a C dangling bond (backed by three Si) near the interface of SiO2 on the polar faces of 4H-SiC (model 2), 0.8 Å into the 4H-SiC from interface 2, the C face, (000-1), of 4H-SiC against SiO2, total charge 0, reaction: C• + H2 → C-H + H
functional: RPBE
remark: one path at one site in one model; no saddle lies above both ends; the same calculation in HSE06 missed its lab check
energy of the transition state with respect to the neutral dangling bond plus free H2: 1.32 eV